First-principles data

We ran r2SCAN on AuLi2NaO [#123] and found that its me* is 0.33 m_0. We ran HSE06 on BaZrWO6 [P312] and found that its me* is 2.08 m_0. We ran rVV10 on N4I3BrCl4 [P-1] and found that its me* is 1.51 m_0. We ran HLE16 on Ba5CaO2Si2 [#44] and found that its me* is 0.69 m_0. When Sc2Se2Te [Immm] is calculated with PBEsol, the me* is 0.41 m_0. When Ge3Se4Sn2Te [#160] is calculated with r2SCAN, the me* is 0.28 m_0. When Cl6GaTl [#148] is calculated with r²SCAN+D3(BJ)-ATM, the me* is 0.47 m_0. When AgAl3Cu2O6 [#12] is calculated with r2SCAN, the me* is 0.65 m_0. We ran r²SCAN+D3(BJ) on ClCu2HO [#99] and found that its me* is 0.45 m_0. When K3InCl6 [R-3] is calculated with vdW-DF3-opt1, the me* is 0.68 m_0. When HfO6SnZn2 [#146] is calculated with r²SCAN+D3(BJ)-ATM, the me* is 0.32 m_0. When CuS3ScSn [#11] is calculated with r2SCAN, the me* is 0.63 m_0. We ran mTASK on Ga2SSeTe [#8] and found that its me* is 0.40 m_0. We ran HSE06 on KLaSnF6 [P3] and found that its me* is 1.26 m_0. We ran TASK on AsAuSi [#160] and found that its me* is 0.20 m_0. When AgAlSiSe4 [I-4] is calculated with SCAN, the me* is 0.23 m_0. When CdPb3S6Sn2 [#38] is calculated with rSCAN (remark: doubtful: the gap is so narrow that the bands may be inverted), the me* is 0.34 m_0. We ran r2SCAN on MgSnF6 [C2/m] and found that its me* is 0.66 m_0. We ran MN15-L on HgSe2Zn [#26] and found that its me* is 0.07 m_0. When BaHfO6PbZr [#8] is calculated with r2SCAN, the me* is 0.46 m_0. We ran LDA (VWN) on CaAgSeBr [R-3m] and found that its me* is 0.27 m_0. We ran r²SCAN+D3(BJ) on Al3Ga5Se7Te [#156] and found that its me* is 0.52 m_0. We ran SCAN on CdPb3S5Sn [#160] (remark: doubtful) and found that its me* is 0.19 m_0. When As2BiGe2Mg2P [#5] is calculated with LMBJ, the me* is 0.12 m_0.